Crystal  Space group  System  Method  Result
Sc3AgIn2  P-3m1  (10-10) surface, 8.5 Å film  HSE06  work function Φ 3.61 eV
Cu₄Ni₂Sc(101)  No. 139  film thickness 7.4 Å  r2SCAN  average nearest-neighbor distance 2.397 Å; z_max − z_min of the slab's atomic positions 5.974 Å; minimum distance between any two atoms 2.318 Å
Zn₄Cd₂S₅Se  No. 6  bismuth-on-cadmium substitution (Bi(Cd)) (next to 4 S), site fraction 1/4  r2SCAN  net magnetic moment of the simulation cell (spin only) 1 Bohr magnetons; maximum local spin moment 0.286 Bohr magnetons
Mg₃CaSr₂  No. 123  -  r2SCAN  N(E) within ~0.2 eV of E_F 0.849 states/eV per atom